Simulation summary

Q: What does PBE give for CoNiO2 (R-3m) (-3.6% biaxial strain in the (0001) plane)?
A: The atomic volume is 9.0 Å3/atom.

Task: estimate the PBE result for Mn3CuZn4 (Im-3m) ((111) biaxial strain, ε = -2%) (remark: doubtful).
Answer: out-of-plane strain normal to (111) 0.591 %

Task: estimate the r²SCAN result for PbVN2 (R-3m).
Answer: avg. Fermi velocity v_F 5.008 10⁵ m/s

Q: What does HSE06@PBE give for GeSi5N8 (Pm) (-2.25% uniaxial deformation along [001])?
A: The calculated E_g^dir is 5.690 eV.